DFT results

When Ce₄Pt₃AuIn₂ (Amm2) is calculated with PET-OMat-S (machine-learned potential), the enthalpy of formation is -0.94 eV atom⁻¹. When PbCd₂ZnSe₄ (P1) is calculated with PBEsol, the volume per atom is 25.8 A^3/atom. We ran DD-PBE0 on CaPb₂O₅ (C2/c) and found that its computed VBM–CBM gap is 1.73 eV. We ran mBJ on KSiO₂H (Cmcm) (remark: doubtful) and found that its directionally averaged hole effective mass (harmonic mean) is 8.617 m0. We ran DD-r2SCANH on Tl₂H₄AsPO₈ (C2) and found that its computed smallest direct gap is 7.139 eV. We ran MACE-MPA-0 (machine-learned potential) on La₂Mo₄O₁₅ (P2₁/c) (+0.5% biaxial strain parallel to (001)) and found that its volume per atom is 15.5 A^3/atom. When DyInSe₂ (R3̄m) is calculated with HSE06, the DOS within ~0.2 eV of EF is 0.907 states/eV per atom, the electron spin polarization in an energy window around EF is -85.65 % and the max. atomic spin moment ms is 4.764 μ_B. When Na₄UO₅ (I4/m) (+1.5% axial strain in the [001] direction) is calculated with PET-OMat-S (machine-learned potential), the volume per atom is 13.7 A^3/atom.